Calculated properties

r2SCAN+rVV10 gives a neutral Sn-on-Te antisite (site 4 of 4) in SnGe3Te4 [Pm] (32-atom cell, from the pure elements) an E_form of 1.29 eV.
PBEsol predicts that the (110) surface of CdGeN2 [I-42d] (6.9 Å film) has an E_vac − E_CBM of 4.66 eV.
HISS gives W2B3 [Imm2] a calculated band gap E_g of 0.00 eV.
HSE12 gives a (010) slab of CrIr5 [Cmmm] (5.7-Å-thick slab) (remark: doubtful: it includes the strain energy of another functional's geometry) a surface formation energy of 3.26 J/m².
MACE-MPA-0 (machine-learned potential) gives Li substituting for Mg (site 2 of 3) in Mg3Cd3SSe5 [Cm] (1 in 9) an energy of substitution of 0.38 eV.
HSE06 predicts that a (110) slab of Hf3ZrFe4 [P4/mmm] (11.0-Å-thick slab) has a density of electronic states g(E) within roughly 0.2 eV on either side of the Fermi level of 0.480 states/eV per atom.
PBEsol gives Mn3FeNi2 [P4/mmm] a mean atomic volume of 11.4 Å³ per atom.
r2SCAN predicts that NbVRu2 [P4/mmm] has a density of electronic states g(E) within roughly 0.2 eV on either side of the Fermi level of 0.819 states/eV per atom and an average Fermi velocity of 3.923 10⁵ m/s.
HSE06 predicts that a (001) slab of MoSi2O6 [C2/c] (7.3-Å-thick slab) has an E_vac − E_CBM of 6.10 eV.
HISS predicts that Si substituting for Ga in LaRh2GaGe [I4mm] (1 in 5) has a density of electronic states g(E) within roughly 0.4 eV on either side of the Fermi level of 0.337 states/eV per atom.
mBEEF predicts that Zr3Pd4Ge2Si2 [C2/m] has a density of electronic states g(E) within roughly 0.4 eV on either side of the Fermi level of 0.339 states/eV per atom.
LDA predicts that a neutral germanium vacancy in ScZn2Ge [P4/mmm] (supercell size: 32 atoms) has a density of electronic states g(E) within roughly 0.4 eV on either side of the Fermi level of 0.400 states/eV per atom.